{"compound": "gamma-copper monobromide", "space_group": "F-43m, #216", "method": "DFT (LDA)", "shear modulus (Hill average) [GPa]": 10.19, "Young's modulus (Hill average) [GPa]": 29.17, "elastic constant C11 [GPa]": 76.60, "elastic constant C12 [GPa]": 66.78, "elastic constant C44 [GPa]": 16.55, "observed": "C11 43.5 GPa, C12 34.9 GPa, C44 14.7 GPa"}
{"compound": "LaPtSb", "space_group": "F-43m, #216", "method": "PET-OMat-S (machine-learned potential)", "shear modulus (Hill average) [GPa]": 30.79, "Young's modulus (Hill average) [GPa]": 82.55, "elastic constant C11 [GPa]": 149.4, "elastic constant C12 [GPa]": 54.78, "elastic constant C44 [GPa]": 22.94, "Poisson's ratio (Hill average)": 0.341}
{"compound": "TiSiC2", "space_group": "R3m, #160", "method": "PET-OMAD-S (machine-learned potential)", "shear modulus (Hill average) [GPa]": 69.54, "Young's modulus (Hill average) [GPa]": 184.8, "elastic constant C11 [GPa]": 318.8, "elastic constant C12 [GPa]": 104.5, "elastic constant C13 [GPa]": 106.0, "elastic constant C33 [GPa]": 346.6}
{"compound": "TaNbMoP3", "space_group": "R3, #146", "method": "SevenNet-0 (machine-learned potential)", "shear modulus (Hill average) [GPa]": 72.34, "Young's modulus (Hill average) [GPa]": 192.2, "elastic constant C11 [GPa]": 234.3, "elastic constant C12 [GPa]": 117.7, "elastic constant C13 [GPa]": 172.9, "elastic constant C33 [GPa]": 375.2}
{"compound": "In2PAs", "space_group": "P-4m2, #115", "method": "DFT (r2SCAN)", "shear modulus (Hill average) [GPa]": 32.13, "Young's modulus (Hill average) [GPa]": 82.47, "elastic constant C11 [GPa]": 113.8, "elastic constant C12 [GPa]": 27.17, "elastic constant C13 [GPa]": 49.46}
{"compound": "HfV4C3", "space_group": "P63/mmc", "method": "PET-MAD-S 1.6 (machine-learned potential)", "shear modulus (Hill average) [GPa]": 31.94, "Young's modulus (Hill average) [GPa]": 90.72, "elastic constant C11 [GPa]": 277.1, "elastic constant C12 [GPa]": 203.9, "elastic constant C13 [GPa]": 95.70, "elastic constant C33 [GPa]": 357.9}
{"compound": "zirconium(IV) carbide", "space_group": "Fm-3m, #225", "system": "lattice fixed to that of NbC", "method": "MACE-MPA-0 (machine-learned potential)", "shear modulus (Hill average) [GPa]": 208.5, "Young's modulus (Hill average) [GPa]": 532.1, "elastic constant C11 [GPa]": 775.2, "elastic constant C12 [GPa]": 206.5, "elastic constant C44 [GPa]": 169.1, "Poisson's ratio (Hill average)": 0.276, "observed": "unstrained ZrC (B1, Fm-3m): Young's modulus 400 GPa; unstrained ZrC (cubic, Fm-3m): Poisson's ratio 0.19; unstrained ZrC (face-centred cubic, Fm-3m): shear modulus 173 GPa"}
{"compound": "MgCdO2", "space_group": "P4/mmm, #123", "method": "DFT (PBEsol)", "shear modulus (Hill average) [GPa]": 70.57, "Young's modulus (Hill average) [GPa]": 183.1, "elastic constant C11 [GPa]": 250.3, "elastic constant C12 [GPa]": 96.95, "elastic constant C13 [GPa]": 105.4}
{"compound": "CuCsClI", "space_group": "P4/mmm, #123", "method": "DFT (PBEsol)", "shear modulus (Hill average) [GPa]": 5.77, "Young's modulus (Hill average) [GPa]": 15.35, "elastic constant C11 [GPa]": 13.89, "elastic constant C12 [GPa]": 12.20, "elastic constant C13 [GPa]": 5.91}
{"compound": "chromic arsenate", "space_group": "I-4, #82", "method": "CHGNet 0.3.0 (machine-learned potential)", "shear modulus (Hill average) [GPa]": 12.50, "Young's modulus (Hill average) [GPa]": 31.20, "elastic constant C11 [GPa]": 53.17, "elastic constant C12 [GPa]": 6.00, "elastic constant C13 [GPa]": 11.22, "elastic constant C33 [GPa]": 28.14}
{"compound": "LiCu3In2", "space_group": "P63/mmc", "method": "MACE-MPA-0 (machine-learned potential)", "shear modulus (Hill average) [GPa]": 8.07, "Young's modulus (Hill average) [GPa]": 23.06, "energy relative to the P-3m1 order [meV/atom]": -5.600}
{"compound": "InBNP", "space_group": "P3m1", "method": "SevenNet-0 (machine-learned potential)", "shear modulus (Hill average) [GPa]": 29.97, "Young's modulus (Hill average) [GPa]": 81.41, "elastic constant C11 [GPa]": 132.4, "elastic constant C12 [GPa]": 74.20, "elastic constant C13 [GPa]": 66.29, "elastic constant C33 [GPa]": 189.0}